an isolated pair of neutral Si and Cr atoms, lowest electronic state found, spin-unrestricted / scalar-relativistic ωB97M-V (remark: unlike r2SCAN's) / excess of α over β electrons at an interatomic distance of 0.3 Å 0.00 / excess of α over β electrons at an interatomic distance of 0.8 Å 2 / excess of α over β electrons at an interatomic distance of 1 Å 4 / excess of α over β electrons at an interatomic distance of 1.1 Å 2 / excess of α over β electrons at an interatomic distance of 1.2 Å 2
F occupying the oxygen site in a-InGaZnO$_4$, O site, original bond lengths Zn–O 1.97 Å, Ga–O 2.01 Å, In–O 2.11 and 2.54 Å, E$_F$ at the CBM, referenced to ½F$_2$ and ½O$_2$ / r²SCAN (remark: a learned potential made the glass; not checked against measurements; one site in one model) / E$_{form}$, charge state +1 -1.31 eV